DFT results

HSE06 on r2SCAN geometries gives Cu_i at the core of the undissociated screw dislocation in zinc(II) selenide (F-43m) (1/2⟨110⟩ Burgers vector, ⟨110⟩ line direction, most stable core configuration found, defect spacing 16.0 Å along the line) (remark: the same calculation in r2SCAN missed its lab check in Si; the core shifts or is rebuilt, so it depends on the defects' spacing) an Eb to the dislocation (q = +1, Eb > 0 attractive) of 0.90 eV.
r2SCAN ΔSCF on r2SCAN+rVV10 geometries predicts that an Al atom (bonded to 3 Cl, and to O of the surface) of intact adsorbed AlCl3 on hydroxyl-covered monoclinic HfO2(001) with a bridging OH density of 7.6 × 10¹⁴ cm⁻² (surface concentration Γ = 0.95 nm⁻²) (remark: its lab check passed, but had no case like this; its calibration, in a metal, may not carry over; at best metastable, as a reacted form is lower) has a BE(Al 2p3/2) relative to E_vac of the surface prior to adsorption (single-line experimental calibration) of 79.95 eV.
r2SCAN+rVV10 gives Y/V co-substituted Hf0.5Zr0.5O2 (monoclinic, P21/c) with cation fractions of 9.38% and 9.38%, respectively (no applied stress, one SQS realization with cell contents Hf13Zr13Y3V3O64) an effective coordination number of Y of 6.5, an average bond distance of Y to its bonded neighbors of 2.243 Å, an effective coordination number of Hf of 6.4, an average bond distance of Hf to its bonded neighbors of 2.116 Å, an effective coordination number of Zr of 6.5 and an average bond distance of Zr to its bonded neighbors of 2.133 Å.
r²SCAN predicts that wurtzite CdS (P63mc) with In on 6.25% of the Cd sites (1.2×10²¹ cm⁻³) (periodic array of neutral dopants, at the undoped r2SCAN+rVV10 lattice, no spin-orbit coupling) (remark: the same calculation in HSE06 missed its lab check) has a calculated change in Eg on adding as many electrons to the undoped host in jellium of -0.037 eV, an absorption-edge blueshift for the pristine host with as many added electrons and a uniform compensating background of 1.548 eV, an electron optical effective mass (undoped host, same electron concentration, jellium background) of 0.507 m_0 and a Drude plasma frequency of the pristine host with the same electron concentration and a uniform compensating background of 1.84 eV.